monoclinic lanthanum tantalate by r2SCAN meta-GGA (remark: doubtful: it includes the strain energy of another functional's geometry) => relative total energy (Pbca phase taken as zero) -11.80 meV atom⁻¹
anatase-type tin dioxide (I4_1/amd) by HSE06 hybrid DFT (remark: doubtful: it includes the strain energy of another functional's geometry) => relative total energy (Pbca phase taken as zero) 11.22 meV atom⁻¹